Within LDA, orthorhombic NbTaWMo [Pmmm] is found to have a theoretical band gap of 0.00 eV.

tetragonal In2Al2PAs3 [P-4m2] ((110) plane strained biaxially by +1%) was studied in rev-vdW-DF2, where its lowest zone-centre optic mode frequency (negative when imaginary) equals 57.62 cm⁻¹.